We ran r2SCAN+rVV10 on bilayer BiTeCl (remark: this method failed a lab check: normal stiffness) and found that its normal stiffness is 33.7 GPa/nm.
When 2L-MgPTe₃ is calculated with r2SCAN+rVV10, the normal stiffness is 36.4 GPa/nm, the interlayer shear stiffness is 16.6 GPa/nm and the vdW gap between facing atomic planes is 3.46 Å.
We ran r2SCAN+rVV10 on 2L-Ti₅P₂Te₄ and found that its normal stiffness is 40.3 GPa/nm, its interlayer shear stiffness is 13.4 GPa/nm and its vdW gap between facing atomic planes is 3.43 Å.
When 2L-SrBi₂O₄ is calculated with r2SCAN+rVV10 (remark: this method failed a lab check: normal stiffness), the normal stiffness is 60.3 GPa/nm.
We ran r2SCAN+rVV10 on bilayer BiS2 (remark: this method failed a lab check: normal stiffness) and found that its normal stiffness is 59.0 GPa/nm.
We ran r2SCAN+rVV10 on 2L-AgGaP₂Se₆ and found that its normal stiffness is 45.3 GPa/nm, its interlayer shear stiffness is 13.4 GPa/nm and its vdW gap between facing atomic planes is 3.29 Å.
We ran r2SCAN+rVV10 on bilayer ThTe2Br2 and found that its normal stiffness is 34.1 GPa/nm, its interlayer shear stiffness is 13.5 GPa/nm and its vdW gap between facing atomic planes is 1.97 Å.
When bilayer CdI2 is calculated with r2SCAN+rVV10 (remark: this method failed a lab check: normal stiffness), the normal stiffness is 32.4 GPa/nm.
We ran r2SCAN+rVV10 on 2L-ZrTeSe and found that its normal stiffness is 56.0 GPa/nm, its interlayer shear stiffness is 17.8 GPa/nm and its vdW gap between facing atomic planes is 3.18 Å.
We ran r2SCAN+rVV10 on bilayer LiPH2O2 (remark: this method failed a lab check: normal stiffness) and found that its normal stiffness is 30.5 GPa/nm.
We ran r2SCAN+rVV10 on bilayer GaSe and found that its normal stiffness is 40.5 GPa/nm, its interlayer shear stiffness is 11.8 GPa/nm and its vdW gap between facing atomic planes is 3.30 Å.
When 2L-HfTe₃ is calculated with r2SCAN+rVV10, the normal stiffness is 54.8 GPa/nm, the interlayer shear stiffness is 14.3 GPa/nm and the vdW gap between facing atomic planes is 3.34 Å.
When 2L-In₂S₅ is calculated with r2SCAN+rVV10, the normal stiffness is 83.4 GPa/nm, the interlayer shear stiffness is 35.8 GPa/nm and the vdW gap between facing atomic planes is 2.55 Å.
We ran r2SCAN+rVV10 on 2L-SnPHO₃ (remark: this method failed a lab check: normal stiffness) and found that its normal stiffness is 67.3 GPa/nm.
We ran r2SCAN+rVV10 on bilayer ZnPSe3 and found that its normal stiffness is 47.5 GPa/nm, its interlayer shear stiffness is 9.27 GPa/nm and its vdW gap between facing atomic planes is 2.62 Å.
We ran r2SCAN+rVV10 on 2L-CrP₂S₇ and found that its normal stiffness is 32.0 GPa/nm, its interlayer shear stiffness is 6.84 GPa/nm and its vdW gap between facing atomic planes is 2.69 Å.
We ran r2SCAN+rVV10 on 2L-La₂PBr₂ (remark: this method failed a lab check: normal stiffness) and found that its normal stiffness is 33.4 GPa/nm.
We ran r2SCAN+rVV10 on bilayer TcTe2 and found that its normal stiffness is 48.4 GPa/nm, its interlayer shear stiffness is 14.4 GPa/nm and its vdW gap between facing atomic planes is 2.93 Å.
We ran r2SCAN+rVV10 on 2L-YTe₂Se and found that its normal stiffness is 58.8 GPa/nm, its interlayer shear stiffness is 15.4 GPa/nm and its vdW gap between facing atomic planes is 3.73 Å.
We ran r2SCAN+rVV10 on 2L-TiTaS₄ and found that its normal stiffness is 72.4 GPa/nm, its interlayer shear stiffness is 23.4 GPa/nm and its vdW gap between facing atomic planes is 2.92 Å.
We ran r2SCAN+rVV10 on 2L-PbO (remark: this method failed a lab check: normal stiffness) and found that its normal stiffness is 44.7 GPa/nm.
When 2L-BiOBr is calculated with r2SCAN+rVV10 (remark: this method failed a lab check: normal stiffness), the normal stiffness is 40.4 GPa/nm.
When bilayer CrGeTe3 is calculated with r2SCAN+rVV10, the normal stiffness is 42.6 GPa/nm, the interlayer shear stiffness is 13.2 GPa/nm and the vdW gap between facing atomic planes is 3.51 Å.
When 2L-GaGeTe is calculated with r2SCAN+rVV10, the normal stiffness is 36.4 GPa/nm, the interlayer shear stiffness is 12.3 GPa/nm and the vdW gap between facing atomic planes is 3.53 Å.